DFT results

Formula, Symmetry, Method, Result
AgNi2Se3, P-3m1, r2SCAN, interband ε2 (3 eV) 8.9; interband ε2 (5 eV) 5.6
AlZn3Ag4Sr2, P-4m2, r2SCAN, "electrons per atom (filled shells, Ag 4d) 9.9; band centre from the Fermi level (filled shells, Ag 4d) -5.23 eV; electrons per atom (filled shells, Zn 3d) 10; band centre from the Fermi level (filled shells, Zn 3d) -7.52 eV; electrons per atom (filled shells, Al 3p) 3.0; band centre from the Fermi level (filled shells, Al 3p) -2.31 eV"
RuMoTi3, Cmcm, r2SCAN, mean Bader basin volume (Ti) 11.3 Å³; mean Bader basin volume (Mo) 21.2 Å³; mean Bader basin volume (Ru) 22.9 Å³
PdSr2Sb3, Pmm2, r2SCAN+rVV10, plasma frequency 2.93 eV; rms Fermi velocity 5.59 ×10⁵ m/s; resistivity times mean free path 33.4 ×10⁻¹⁶ Ω m²; lowest plasma frequency 2.80 eV; highest plasma frequency 3.09 eV; resistivity times mean free path along best axis 30.5 ×10⁻¹⁶ Ω m²